Computed values

PBEsol+SOC predicts that Hf2AgGa [Fm-3m] has a DOS within ~0.2 eV of EF of 0.448 states/eV per atom and an avg. Fermi velocity vF of 2.237 10⁵ m/s.

hybrid DFT (HSE06) predicts that Sr3ZnO [Pm-3m] has a DOS within ~0.2 eV of EF of 0.636 states/eV per atom.

r2SCAN+rVV10 predicts that WZr2S3Se3 [P3m1] has a DOS within ~0.2 eV of EF of 0.221 states/eV per atom.

hybrid DFT (HSE06) gives Ta4CSb2P [P-3m1] a DOS within ~0.2 eV of EF of 0.350 states/eV per atom.